Ba2NiO4 [I4/mmm], K substituting for Ba, 10% K / HSE (remark: doubtful: the cell isn't fully relaxed) / density of states within about 0.4 eV of the Fermi energy: 0.020 states/eV per atom / net μ_spin per cell: 7 Bohr magnetons / largest single-site spin moment (m_max): 1.065 Bohr magnetons
orthorhombic Rb2ZnGe [Cmcm] / PET-OMAD-S+D3(BJ) (machine-learned potential) / volume: 31.1 Å3/atom
orthorhombic LuScS2Br2 [Pmm2], free-standing 2D crystal, 1 layer / rev-vdW-DF2 (remark: doubtful) / CBM depth below vacuum: 4.64 eV
Ti2PBi [P63/mmc] / GGA-PBEsol / density of states within about 0.4 eV of the Fermi energy: 0.549 states/eV per atom
ScZrAl [I4mm], (100) surface, 11.0 Å film / HISS (remark: doubtful: it includes the strain energy of another functional's geometry) / surface energy σ: 1.85 J m⁻²
orthorhombic NbNi2 [Cmcm], (110) surface, 7.7 Å film / vdW-DF3-opt1 (remark: doubtful: it includes the strain energy of another functional's geometry) / surface energy σ: 2.53 J m⁻²
orthorhombic Zr5Al2Sn [Fmmm] / GGA-PBEsol / density of states within about 0.4 eV of the Fermi energy: 1.176 states/eV per atom
rhombohedral KZn2BO3Br2 [R32], As_{O}, 1 in 12 / HSE / ΔE_sub: 5.96 eV
Al5Se8, slab model of the (001) surface, about 10 Å thick / HSE / density of states within about 0.2 eV of the Fermi energy: 0.212 states/eV per atom
hexagonal CaCuAs [P-6m2], (11-20) surface, 8.1 Å film / GGA-PBEsol / density of states within about 0.2 eV of the Fermi energy: 0.155 states/eV per atom
MgYPdAu, slab model of the (110) surface, about 12 Å thick, with Ag for the outermost Au / rev-vdW-DF2 / density of states within about 0.2 eV of the Fermi energy: 0.609 states/eV per atom
Ni4ZnO5, slab model of the (001) surface, about 7 Å thick ({110} on the underlying cubic axes), with Fe for the outermost Ni / r²SCAN / calculated E_g: 0.00 eV